crystal	space group	functional	work function [eV]
Hf4RhCu(001) slab	P4/mmm	r2SCAN+rVV10	4.49
Ti4C3(311) slab	C2/m	DFT (PBEsol)	3.56
HfGe(110) slab	Pnma	DFT (r2SCAN)	3.74
Sc3Ir4Al(111) slab	Pmmm	DFT (r2SCAN)	3.96